{"compound": "low-density amorphous InGaZnO4 (5.53 g/cm³)", "system": "O atom (neighbours Zn at 1.93 Å (which has 4 O), In at 2.05 Å (4 O), In at 2.21 Å (5 O), In at 2.59 Å (5 O); 3.42 Å from the defect) at an O vacancy holding one H (charge +1; as H on metal; the missing O was bonded to 2 In and 1 Ga; nearest metals In at 2.1 Å, In at 2.2 Å, Ga at 2.9 Å, Zn at 3.8 Å and Zn at 4.1 Å)", "method": "DFT-r2SCAN", "remark": "such values missed their lab check; a learned potential made the glass", "¹⁷O C_Q [MHz]": 4.06, "asymmetry parameter η of the electric field gradient tensor": 0.19}